{"formula": "Rb2NaAgTiSe4", "sg": "C222", "case": "under 2 GPa", "xc": "GGA-PBEsol", "remark": "doubtful", "average ε_∞": 5.149, "n_avg (long-wavelength limit, mean over directions)": 2.269}
{"formula": "Rb3AuCl2", "sg": "Immm", "xc": "vdW-DF2", "mean atomic volume [A^3/atom]": 40}
{"formula": "Hf4AuC2As", "sg": "P-6m2", "xc": "HSE", "mean atomic volume [A^3/atom]": 16}
{"formula": "TaIn2", "sg": "P4/mmm", "xc": "HSE", "mean atomic volume [A^3/atom]": 21}
{"formula": "MgSiPAs", "sg": "I212121", "xc": "HSE", "calculated lowest direct bandgap [eV]": 1.890}
{"formula": "ZnAl2SnP4", "sg": "I-42m", "xc": "GGA-PBEsol", "softest optical mode frequency at q = 0 (negative if unstable) [cm^-1]": 100.5}
{"formula": "Zr2PdSb3", "sg": "P-4m2", "case": "+1.5% biaxial strain in the (001) plane", "xc": "r²SCAN", "softest optical mode frequency at q = 0 (negative if unstable) [cm^-1]": 56.70}
{"formula": "CsKSe6At2", "sg": "R3", "xc": "r²SCAN", "calculated band gap [eV]": 1.4}
{"formula": "TiTaSb", "sg": "I4/mmm", "case": "[001], [110] shear strain component = +1.8%", "xc": "r²SCAN", "remark": "without LO-TO splitting", "highest phonon wavenumber at q = 0 (without LO–TO splitting) [cm^-1]": 246}
{"formula": "Ta3CuAl2", "sg": "Pm", "xc": "HSE", "DOS within ~0.2 eV of E_F [states/eV per atom]": 0.430}
{"formula": "InGaNAs", "sg": "R3m", "xc": "SCAN", "calculated band gap [eV]": 0.0}
{"formula": "HgSnAsSb", "sg": "R3m", "xc": "HISS+SOC", "calculated band gap [eV]": 0.0}